Calculated properties

Zr at an Al site of the [1-10] Σ9 (221) symmetric tilt grain boundary in NiAl with the CsCl structure, substitutional at an Al site 2.7 Å from the GB plane, one solute per 0.74 nm²
functional: r2SCAN meta-GGA
remark: not checked against measurements
E_seg relative to a substitutional site in bulk NiAl (negative if bound): -1.17 eV